Calculated properties

r2SCAN+rVV10//rev-vdW-DF2 gives CH2NH* → CHNH* + H* on the Mo/Si-terminated (110) surface of tetragonal MoSi2 (remark: not checked against measurements) a reaction energy relative to isolated adsorbed species, without coadsorbate interactions of 0.01 eV.
r2SCAN+rVV10//rev-vdW-DF2 predicts that the decomposition of surface-bound ZnF2 to surface-bound ZnF and fluorine adatom on Rh(111) (remark: this method puts whole depositions too far uphill; the slab's lower magnetic state isn't used) has a reaction energy relative to isolated adsorbed species, without coadsorbate interactions of -0.06 eV.
ωB97M-V without VV10//ωB97X-D3(BJ) predicts that gaseous TeCl3 (name: tellurium trichloride) (remark: not checked against measurements) has an electronic contribution to the mean static polarizability of 13.6 Å3.
harmonic transition-state theory on optB88-vdW//rev-vdW-DF2 predicts that N(CH3)2 transfer from adsorbed CpAl(N(CH3)2)2 to the Al/Ni-terminated NiAl(110) surface to leave adsorbed CpAl(N(CH3)2) (remark: the same calculation in rev-vdW-DF2 missed its lab check on barriers) has a log10(kf/s⁻¹) at 200 °C of 6.3, a log10(kf/s⁻¹) at 300 °C of 7.6, a log10(kf/s⁻¹) at 400 °C of 8.5, a log10(k_rev/s⁻¹) at 300 °C, per site at unit coverages of 7.9 and a log10 of the reaction probability per gas-surface collision at 300 °C of 0.0.